Computed values

compound; system; theory; remark; Et − Ev (0/-1), SnO [eV]
O vacancy with added H near the interface of amorphous Al2O3 on SnO(001); 1.1 Å deep in a-Al2O3, measured from interface 1; r2SCAN+rVV10; "one site in one model; one charge is only metastable; the same calculation in HSE06 missed its lab check"; 0.42